Calculated properties

Calculations on antipolar Pbca-ZrO2 with 1.56% O-site vacancies that are not charge-compensated (in its most stable orientation for a coherent match to the (001) plane of the polar polymorph under +2% biaxial strain, Zr32O63 supercell) with PBEsol (remark: not checked against measurements) yield a calculated VBM–CBM gap (counting any defect levels) of 1.18 eV.
Calculations on the C-vacancy pair (C_{As}–Va_{B}) in zinc-blende boron monoarsenide (ground-state structure at each charge state q) with HSE06 (remark: not checked against measurements) yield a relaxation volume ΔV_rel of the 0 charge state of -12.5 Å^3, a formation energy sensitivity to equibiaxial tensile strain in the (001) plane for the defect with charge 0, ∂E_form/∂ε of 173 meV/%, a strain derivative of the defect formation energy for uniaxial stress along [110] (tensile strain positive), charge state 0, minimum over defect orientations of 42 meV/% and a strain sensitivity of the defect formation energy under [110] uniaxial tensile stress, signed maximum over orientations (q = 0) of 127 meV/%.
With HSE06 on r²SCAN geometries, we obtain for Li in an interstitial site at the Ga core of the perfect 60° dislocation in gallium(III) arsenide (F-43m) (Burgers vector 1/2⟨110⟩, line along ⟨110⟩, glide plane (111), core structure: glide set, with a 5/7 ring and a single period, one defect per 16.0 Å of line) (remark: the same calculation in r2SCAN missed its lab check in Si; includes the potential of a charged line, which depends on the cell) an E_b to the dislocation (E_b > 0 attractive), E_F − E_VBM = 0.17 eV of 0.03 eV and an E_b to the dislocation (E_b > 0 attractive), E_F − E_VBM = 1.08 eV of 0.58 eV.
With r2SCAN, we obtain for a Zn atom (with a share of the trapped electrons; neighbours O at 1.93, 2.04 and 2.06 Å; nearest metal Ga at 2.53 Å; 1.64 Å from the defect) at an O vacancy (charge 0; the missing O was bonded to 1 Ga and 3 Zn; nearest metals Ga at 1.6 Å, Zn at 1.6 Å, Zn at 2.1 Å, Zn at 2.4 Å and Ga at 3.4 Å) in amorphous In-Ga-Zn oxide (In:Ga:Zn = 1:3:6) (remark: a learned potential made the glass) a sphere-projected s population difference for the same atom (defective minus defect-free) of 0.06.
With PBE0-D3(BJ)/SMD//B3LYP-D4, we obtain for the aqueous cleavage of the Si-C bond of Si(OH)2-CH2 in the ring Si(OH)2CH2(SiH2CH2)2 (a cluster model of SiC or SiCO) by HF (3 further explicit waters, etchant at 1 mol/L, associative path) (remark: this method missed its lab check; a lower path may exist) a largest free energy barrier at 25 °C measured from the reactants or any preceding minimum of 166.4 kJ mol⁻¹ and a per-bond log10 TST rate (rate in s⁻¹) for 1 M etchant at T = 25 °C of -16.4.
Calculations on B diffusion along the Σ11 (113)[1-10] symmetric tilt grain boundary in bcc Mo with r2SCAN (remark: this method missed its lab check) yield an activation energy for diffusion along [1-10] (including any defect formation energy) of 2.06 eV, an activation energy for diffusion along [33-2] (including any defect formation energy) of 3.91 eV, an activation energy difference relative to bulk diffusion, along the easiest direction of 0.78 eV and a ΔQ + E_seg for the direction of lowest activation energy, with ΔQ = Q_gb − Q_bulk of -2.97 eV.
With HSE06 on r²SCAN geometries, we obtain for an O atom (bonded to 1 In and 2 Ga; 3.09 Å from the defect) at an O vacancy holding one H (charge -1; as H on metal; the missing O was bonded to 2 Ga and 1 Zn; nearest metals Ga at 1.5 Å, Ga at 1.7 Å, Zn at 2.1 Å, Zn at 3.2 Å and Zn at 3.4 Å) in a-In–Ga–Zn–O with cation ratio In:Ga:Zn = 1:1:2 (remark: such values missed their lab check; a learned potential made the glass; metals trap two of the electrons, and in HSE06 such forms are almost never as stable as charge +1) a C_Q (e²qQ/h) of ¹⁷O of 5.41 MHz.
Calculations on the reaction Rh(C2H4)2(Cp)* → Rh(C2H4)(Cp)* + C2H4* on Rh(211) precovered with 1.7 (Cp) per nm² (slab area 1.78 × 10⁻¹⁴ cm² per cell) with harmonic transition-state theory on r²SCAN+rVV10//rev-vdW-DF2 (remark: the same calculation in rev-vdW-DF2 missed its lab check on clean surfaces' barriers; the layer rearranges into a higher form than its reference, and a lower one may exist; an adsorbate's ring lies on the surface, and has nearly left its metal; an adsorbed state may be short-lived; the search may have missed a lower arrangement of the layer; the slab's lower magnetic state isn't used; may be too fast, as any rise to the separated fragments isn't counted) yield a log10 k_fwd (s⁻¹) at 200 °C of 12.6, a log10 k_fwd (s⁻¹) at 300 °C of 12.6 and a log10 k_fwd (s⁻¹) at 400 °C of 12.6.
Calculations on the reaction SiCl3* → SiCl2* + Cl* (further dissociation; following Si2Cl6 → SiCl3* + SiCl3*; the grafted Si is bonded to one Si of the surface; SiCl3 = trichlorosilyl) on adsorbate-free Si(100) reconstructed p(2×2) with buckled dimers (slab model with a 1.18 nm² lateral cell) with transition-state theory on RPBE//r²SCAN+rVV10 (remark: not checked against measurements; the path was followed in a higher electronic state) yield a lg(k/s⁻¹) at 100 °C of 3.5, a lg(k/s⁻¹) at 200 °C of 5.5, a lg(k/s⁻¹) at 300 °C of 6.9 and a lg(k/s⁻¹) at 400 °C of 7.9.
Calculations on gaseous GeH2Et (name: ethyldihydridogermanium) with binary-encounter-Bethe (BEB) theory on G0W0 levels//ωB97X-D3(BJ) (remark: this method missed its lab check) yield a maximum total electron-impact ionization cross section of 10.8 Å².
With LDA, we obtain for the P21/c monoclinic phase of ZrO2 with Sr dopants on 3.12% of cation sites and Nb co-dopants on 6.25% (0 GPa, Zr29Nb2SrO64 quasirandom supercell, single configuration) a ⟨ε^S⟩, static relative permittivity of 20.5, a lowest principal static κ at fixed strain of 16.4, an intermediate principal value of the clamped static dielectric tensor of 21.6 and an ε_max^S (static, largest principal value) of 23.6.
With B3LYP-D4/C-PCM, we obtain for the second transition state in the aqueous cleavage of the B-O bond of B(OH)2-OSi(OH)3 (a cluster model of borosilicate glass) by OH⁻ (6 further explicit waters, etchant at 1 mol/L, associative path; at this point: 2 H transfers) an internuclear distance of the scissile B–O bond to the leaving group of 1.458 Å and an imag. freq. (abs. value) of 501 cm^-1.
With RPBE//rev-vdW-DF2, we obtain for the dissociation of adsorbed SiH2Br to adsorbed SiH2 and Br on Sc/Si-terminated ScSi(010) (unit cell with c < a < b) (remark: a bond is so stretched that an adsorbate may be little more than its pieces; no saddle was found on the path) a proposed-path barrier height above the adsorbed initial state of 0.00 eV.
With HISS, we obtain for a Si vacancy defect near the (001) Si/Si3N4 interface (3.8 Å on the Si side of interface 1, site bonded to 4 Si atoms) (remark: one site in one model; the defect moves or rebonds away from this site; includes a wider rearrangement of the stack; the carrier is trapped on other atoms nearby; not converged with the cell's size; the same calculation in HSE06 missed its lab check) an effective U for charge state +1 of -0.25 eV.
With r2SCAN, we obtain for a Zn atom (neighbours O at 1.85, 1.86 and 2.00 Å; nearest metal Zn at 2.87 Å; 4.52 Å from the defect) at an O vacancy holding one H (charge 0; as H on metal; the missing O was bonded to 1 Ga and 2 Zn; nearest metals Zn at 1.7 Å, Ga at 1.9 Å, Zn at 2.3 Å, Zn at 3.2 Å and Zn at 3.4 Å) in amorphous Ga-Zn-O with Ga:Zn = 1:2 (remark: not checked against measurements; a learned potential made the glass; it may ionize in a larger cell; the isotropic part lacks core polarization; this form is never the stable one in HSE06) a ⁶⁷Zn isotropic hyperfine parameter A_iso of 21.5 MHz, a ⁶⁷Zn hyperfine principal value (smallest in magnitude) of 21.2 MHz, a principal value of A(⁶⁷Zn) with the second-largest magnitude of 21.3 MHz and a largest-magnitude principal value of the ⁶⁷Zn hyperfine tensor of 22.1 MHz.
With r²SCAN+rVV10, we obtain for 2,4-pentanedione (enol form) adsorbed on the bare (100) surface of NiO (adsorbed without dissociation, 0.73/nm²) (remark: no Hubbard U) a surface distortion energy of 0.08 eV, an E(adsorbate in adsorbed geometry) − E(relaxed free adsorbate) of 0.04 eV, an adsorbate-slab interaction energy, excluding deformation energies of -1.39 eV and a non-local van der Waals contribution to the adsorption energy of -0.51 eV.